DFT results

DFT-LDA gives a rutile TiO$_{2}$ supercell (8 formula units) containing 1 oxygen vacancy and 2 Al substituting for Ti (+2% biaxially strained (100) film, most stable arrangement identified, space group P1, axes as in ideal rutile, single-domain state at constant strain and 0 K) (remark: the same calculation in r2SCAN+rVV10 missed its lab check; undoped rutile TiO2 comes out much too soft) an orientationally averaged static dielectric constant of 50.1, a static relative permittivity along the film normal of 29.2, an ε$_{s}$ along a of 29.3, a static dielectric constant along b of 32.2 and a static dielectric tensor component ε$_{cc}$ of 88.9.
RPBE on r2SCAN+rVV10 geometries predicts that one Re atom on free-standing monolayer h-BN with a 21.8° tilt boundary of pentagons and heptagons, with B-B bonds (remark: the same calculation in r2SCAN+rVV10 missed its lab check) has a most favorable site energy, adatom on the perfect sheet as reference of -1.11 eV and an energy at the top of the pass-through path measured from the adatom state on the pristine monolayer of 0.75 eV.
r2SCAN+rVV10 on rescaled rev-vdW-DF2 geometries predicts that I in place of one Rh atom 1.8 Å below the Rh(100) surface (remark: the same calculation in rev-vdW-DF2 missed its lab check on pure metals; metastable, as the impurity lies over 1 eV lower away from the site) has an energy to replace one rhodium atom with iodine, referred to gaseous HI less half a molecule of H$_{2}$ and to solid rhodium of 2.06 eV and a segregation energy E$_{seg}$ with respect to the same type of site at a depth of 3.7 Å (negative if this site is favoured) of -0.38 eV.
B3LYP-D4/C-PCM predicts that the second intermediate in the aqueous cleavage of the Si-O bond of Si(OSiH3)2F-OSiH3 (a cluster model of SiO2) by water (3 further explicit waters, in pure water, associative path; at this point: adduct) has a d(Si–O) for the bond to the leaving group of 1.766 angstrom.
HSE06 hybrid DFT predicts that N on O's site next to N on O's site in InGaZnO4 (P2/m) (with its cations ordered, in its lowest form at each charge) (remark: the supercell may bias an open shell's anisotropy; its two charges lie on unlike sites or axes; a charge isn't stable at this strain; not checked against measurements) has a Fermi level above E$_{V}$ at which the stable charge state changes between +1 and -1, for a hydrostatic volume change of +1.5% of 2.193 eV and an ε(+1/-1) − E$_{VBM}$ at +2% biaxial (001) strain of 2.025 eV.
transition-state theory on rev-vdW-DF2//r2SCAN+rVV10 gives tricarbonyl(trimethylenemethane)ruthenium adsorbed on a full inhibitor layer of butanoic acid (bound by nPrCOOH + NH2* → C4H7O2* + NH3; 4.3 per nm²) on amorphous Si3N4 with 4.3 NH2 and 4.3 NH per nm² (1.16 nm² cell) (remark: not checked against measurements; one patch of a glass that a learned potential made; the slab has a lower form; with estimated vibrations) a log10[k$_{des}$,mol (s⁻¹)] at 150 °C of 12.8.
RPBE ΔSCF on r2SCAN+rVV10 geometries gives a surface Mo atom (bonded to 10 Mo, and to S of the adsorbate; level with the adsorbate-free surface's top heavy atom; one of 3 alike) beside reacted HexSH (split into C6H13S (on Mo) and H (on Mo)) on uncovered (110) face of molybdenum (surface coverage 0.89 nm⁻²) (remark: its lab check passed, but had no case like this; other products may be lower) a BE(Mo 3d5/2) relative to the Fermi edge with single-line experimental calibration of 227.70 eV and a molybdenum 3d5/2 core-electron binding energy shift (ΔCEBE) from the same level in the substrate of -0.19 eV.
PBEsol on r2SCAN geometries predicts that Cd on Ta's site at the coherent twin boundary on (112) in Ta (Im-3m) (after sliding sideways from the ideal structure) (remark: not checked against measurements) has a segregation energy at the site closest to the fault plane (negative = bound) of -0.053 eV.
ωB97M-V//ωB97X-D3(BJ) predicts that the gas-phase dissociation Ir(CO)(CNMe) → Ir(CO) + CNMe (CNMe: methyl isocyanide) (remark: not checked against measurements) has a bond dissociation energy at 0 K of 2.27 eV.
r2SCAN+rVV10 with HSE06 band edges predicts that a Na atom occupying a Mo lattice site in 2H-MoS$_{2}$ (P6$_{3}$/mmc) (remark: a lower state may be missing; such peaks were too low in GaN) has an emission peak energy for radiative hole capture in charge state -2 of 0.89 eV.
optB88-vdW//rev-vdW-DF2 gives Ru(CO)$_{2}$ adsorbed on Ru(0001) already carrying 11.8 O adatoms per square nanometre (A = 1.02 nm²) (remark: the same calculation in rev-vdW-DF2 missed its lab check on clean surfaces) a formation energy relative to Ru(s), CH$_{4}$(g), H$_{2}$O(g) and H$_{2}$(g) of 3.84 eV and an adsorption energy difference from the bare surface (positive if weaker) of 1.13 eV.
LC-ωPBE-D3(BJ)/SMD//B3LYP-D4 with no outer waters predicts that the aqueous conversion of [Cu(C2H4NO2)(H2O)3]⁺ (square pyramidal, doublet, ligand bound by 1 O on N and 1 carbonyl O, protonated at amide N) to [Cu(C2H4NO2)(H2O)4]⁺ (octahedral, doublet, ligand bound by 1 O on N and 1 carbonyl O, protonated at amide N) (balanced by liquid water; ligand, in any protonation state: acetohydroxamate) (remark: not checked against measurements) has a standard free energy change ΔG° at 25 °C of 11.2 kJ mol⁻¹.
scalar-relativistic r2SCAN gives an isolated pair of neutral Pt and Bi atoms (lowest electronic state found, relative to the separate atoms) (remark: not checked against measurements; lacks spin-orbit coupling, which matters here) an interaction energy at a separation of 2 Å of 0.320 eV, an interaction energy at a separation of 2.2 Å of -2.423 eV and an interaction energy at a separation of 2.4 Å of -3.043 eV.
r2SCAN+rVV10 predicts that the etch step (*O)3SiF + HF(g) + HF(g) → (*O)2SiF2 + *OH + HF(g) (HF breaking the Si-O back bond, with a second HF as the proton's relay) on amorphous SiO$_{2}$ surface with 1.4 free OH/nm² (Si site with initial bond lengths Si-F 1.58 Å and Si-O 1.63, 1.63, 1.65 Å, breaking the 1.65 Å bond, 1.45 nm² cell) (remark: one patch of a glass that a learned potential made; one site of one small amorphous model; other bonds change too; the surface is metastable, as it has a lower form) has a product Si-F bond length (new bond) of 1.58 angstrom and a product O-H bond length (new bond) of 0.96 angstrom.
ωB97M-V/SMD//B3LYP-D4 with 12 explicit outer waters predicts that the aqueous equilibrium [VCl5(H2O)] + Cl⁻ ⇌ [VCl6]⁻ + H2O (remark: this method missed its lab check; the method's mean absolute error on like measurements is 1.8 log units; a species often fell apart among outer waters) has a binding constant expressed as log10 K at 25 °C of -4.3 and a standard Gibbs free energy of reaction at 25 °C of 24.6 kJ mol⁻¹.
HSE06 at r2SCAN's lattice predicts that the N–C complex (N$_\text{i}$–C$_\text{i}$) in 4H-CSi (4H polytype, charge -1, C1 symmetry, local vibrational mode: the highest of 7, shared by the defect's N and C) has a harmonic frequency of 1334 cm^-1.